First-principles data

rev-vdW-DF2 predicts that the reaction ZrCl4(g) + 3 Al(CH3)3(g) → ZrAl3(s) + 5/2 C2H6(g) + 4 CH3Cl(g) (remark: this method missed its lab check, putting depositions too far uphill) has a ΔEel for the reaction of 2.66 eV, a ΔG at 200 °C with each gas at 1 bar of 2.47 eV, a ΔG at 300 °C with each gas at 1 bar of 2.37 eV and a ΔG at 400 °C with each gas at 1 bar of 2.29 eV.
optB88-vdW//rev-vdW-DF2 gives the reaction 5 Mo((CH3)3CN)2(N(CH3)2)2(g) + 3 SiH4(g) → Mo5Si3(s) + 10 CH3C(CH2)CH3(g) + 20 HCN(g) + 31 H2(g) (remark: this method missed its lab check, putting depositions too far uphill) a ΔEel for the reaction of 41.00 eV, a ΔG at 200 °C with each gas at 1 bar of -2.14 eV, a ΔG at 300 °C with each gas at 1 bar of -9.57 eV and a ΔG at 400 °C with each gas at 1 bar of -17.05 eV.
r2SCAN+rVV10//rev-vdW-DF2 predicts that the reaction 5 Ti(CH3)Cl3(g) + 27/2 Si2Cl6(g) + 5/2 H2(g) → Ti5Si3(s) + 24 SiCl4(g) + 5 CH4(g) (remark: this method missed its lab check, putting depositions too far uphill) has a ΔEel for the reaction of -4.77 eV, a ΔG at 200 °C with each gas at 1 bar of -7.64 eV, a ΔG at 300 °C with each gas at 1 bar of -8.23 eV and a ΔG at 400 °C with each gas at 1 bar of -8.77 eV.
RPBE//rev-vdW-DF2 gives the reaction WH2Cp2(g) + 4/3 (CH3)2NNH2(g) → W(s) + 2 cyclo[CH2CH2CH2CHCH](g) + 4/3 CH3NCH2(g) + 2/3 N2(g) (remark: this method missed its lab check, putting depositions too far uphill) a ΔEel for the reaction of -2.48 eV, a ΔG at 200 °C with each gas at 1 bar of -3.88 eV, a ΔG at 300 °C with each gas at 1 bar of -4.16 eV and a ΔG at 400 °C with each gas at 1 bar of -4.45 eV.
optB88-vdW//rev-vdW-DF2 gives the reaction Cu(hfac)(vtms)(g) + 1/2 SiH4(g) → Cu(s) + 1/2 SiH3OC(CF3)(CHC(CF3)(O))(g) + 1/2 Hhfac(g) + vtms(g) (Hhfac: hexafluoroacetylacetone (enol), hfac: hexafluoroacetylacetonate, vtms: vinyltrimethylsilane, SiC5H12) (remark: this method missed its lab check, putting depositions too far uphill) a ΔEel for the reaction of -0.09 eV, a ΔG at 200 °C with each gas at 1 bar of -0.61 eV, a ΔG at 300 °C with each gas at 1 bar of -0.72 eV and a ΔG at 400 °C with each gas at 1 bar of -0.83 eV.
optB88-vdW//rev-vdW-DF2 predicts that the reaction Mo((CH3)3CN)2(N(CH3)2)2(g) + 2/3 Si3H8(g) → MoSi2(s) + 2 (CH3)3CNH2(g) + 2 CH3NCH2(g) + 5/3 H2(g) (remark: this method missed its lab check, putting depositions too far uphill) has a ΔEel for the reaction of -0.33 eV, a ΔG at 200 °C with each gas at 1 bar of -2.80 eV, a ΔG at 300 °C with each gas at 1 bar of -3.29 eV and a ΔG at 400 °C with each gas at 1 bar of -3.79 eV.
rev-vdW-DF2 gives the reaction Cu(hfac)(vtms)(g) + 11/6 [AlH(CH3)2]3(g) → CuAl2(s) + AlH2(hfac)(g) + 5/2 Al(CH3)3(g) + vtms(g) + 7/2 CH4(g) (hfac: hexafluoroacetylacetonate, vtms: vinyltrimethylsilane, SiC5H12) (remark: this method missed its lab check, putting depositions too far uphill) a ΔEel for the reaction of -1.54 eV, a ΔG at 200 °C with each gas at 1 bar of -4.85 eV, a ΔG at 300 °C with each gas at 1 bar of -5.53 eV and a ΔG at 400 °C with each gas at 1 bar of -6.20 eV.
r2SCAN+rVV10//rev-vdW-DF2 predicts that the reaction Ni(CH2CHCH2)2(g) → Ni(s) + 4/3 CH3CHCH2(g) + C2H2(g) (remark: this method missed its lab check, putting depositions too far uphill) has a ΔEel for the reaction of 1.06 eV, a ΔG at 200 °C with each gas at 1 bar of -0.09 eV, a ΔG at 300 °C with each gas at 1 bar of -0.32 eV and a ΔG at 400 °C with each gas at 1 bar of -0.55 eV.
rev-vdW-DF2 gives the reaction Sc(MeCp)3(g) + SiH4(g) → ScSi(s) + 3 cyclo[C(CH2)CHCHCHCH](g) + 7/2 H2(g) (remark: this method missed its lab check, putting depositions too far uphill) a ΔEel for the reaction of 5.39 eV, a ΔG at 200 °C with each gas at 1 bar of 1.93 eV, a ΔG at 300 °C with each gas at 1 bar of 1.32 eV and a ΔG at 400 °C with each gas at 1 bar of 0.71 eV.
rev-vdW-DF2 gives the reaction 19/7 Mo5Si3(s) + Mo((CH3)3CN)2(N(CH3)2)2(g) → 18/7 MoSi2(s) + Si3N4(s) + 12 MoC(s) + 15 H2(g) (remark: this method missed its lab check, putting depositions too far uphill) a ΔEel for the reaction of -3.82 eV, a ΔG at 200 °C with each gas at 1 bar of -13.99 eV, a ΔG at 300 °C with each gas at 1 bar of -15.39 eV and a ΔG at 400 °C with each gas at 1 bar of -16.83 eV.
r2SCAN+rVV10//rev-vdW-DF2 gives the reaction Pt(acac)2(g) + 23 H2O2(g) → Pt(s) + 10 CO2(g) + 30 H2O(g) (acac: acetylacetonate) (remark: this method missed its lab check, putting depositions too far uphill) a ΔEel for the reaction of -73.99 eV, a ΔG at 200 °C with each gas at 1 bar of -84.97 eV, a ΔG at 300 °C with each gas at 1 bar of -87.13 eV and a ΔG at 400 °C with each gas at 1 bar of -89.23 eV.
optB88-vdW//rev-vdW-DF2 predicts that the reaction Co(tmeda)Cl2(g) + H2O(g) → Co(s) + tmeda(g) + 1/2 O2(g) + 2 HCl(g) (tmeda: tetramethylethylenediamine) (remark: this method missed its lab check, putting depositions too far uphill) has a ΔEel for the reaction of 3.27 eV, a ΔG at 200 °C with each gas at 1 bar of 2.05 eV, a ΔG at 300 °C with each gas at 1 bar of 1.86 eV and a ΔG at 400 °C with each gas at 1 bar of 1.66 eV.
rev-vdW-DF2 gives the reaction Rh(CH2CHCH2)(CO)2(g) + 7/2 H2(g) → Rh(s) + 2 CO(g) + 3 CH4(g) (remark: this method missed its lab check, putting depositions too far uphill) a ΔEel for the reaction of -2.17 eV, a ΔG at 200 °C with each gas at 1 bar of -2.19 eV, a ΔG at 300 °C with each gas at 1 bar of -2.28 eV and a ΔG at 400 °C with each gas at 1 bar of -2.36 eV.
rev-vdW-DF2 gives the reaction HfCpCl3(g) + SiH3N(CH3)2(g) → HfSi(s) + CpH(g) + CH3NCH2(g) + 3 HCl(g) (remark: this method missed its lab check, putting depositions too far uphill) a ΔEel for the reaction of 5.23 eV, a ΔG at 200 °C with each gas at 1 bar of 3.18 eV, a ΔG at 300 °C with each gas at 1 bar of 2.79 eV and a ΔG at 400 °C with each gas at 1 bar of 2.41 eV.
RPBE//rev-vdW-DF2 gives the reaction Mo((CH3)3CN)2(N(CH3)2)2(g) + CH3CH(CH3)OH(g) → Mo(s) + 2 CH3C(CH3)NH(g) + CH3C(CH3)O(g) + 2 CH3NCH2(g) + 2 CH4(g) (remark: this method missed its lab check, putting depositions too far uphill) a ΔEel for the reaction of 1.20 eV, a ΔG at 200 °C with each gas at 1 bar of -3.09 eV, a ΔG at 300 °C with each gas at 1 bar of -3.89 eV and a ΔG at 400 °C with each gas at 1 bar of -4.68 eV.
optB88-vdW//rev-vdW-DF2 gives the reaction Ir(EtCp)(cod)(g) + 1/2 CH3OH(g) → Ir(s) + cod(g) + EtCpH(g) + 1/2 HCHO(g) (EtCpH: 1-ethylcyclopentadiene, cod: 1,5-cyclooctadiene) (remark: this method missed its lab check, putting depositions too far uphill) a ΔEel for the reaction of 0.39 eV, a ΔG at 200 °C with each gas at 1 bar of -0.68 eV, a ΔG at 300 °C with each gas at 1 bar of -0.88 eV and a ΔG at 400 °C with each gas at 1 bar of -1.08 eV.